Neutral bromine on the mercury site (site 3 of 3) in Hg5O4Br2 (#72) (44-atom cell, from the pure elements) was studied in PBEsol, where its E_form equals 1.56 eV.